VCu3Ru5 in Imm2 by DFT (PBEsol) → D(E) averaged from about 0.4 eV below to about 0.4 eV above EF 0.838 states/eV per atom
Al7 Cu2 Ni1 Pt2 in Cm, Au_Cu (next to 8 Al), 25% Au doping by DFT-LDA → D(E) averaged from about 0.4 eV below to about 0.4 eV above EF 0.413 states/eV per atom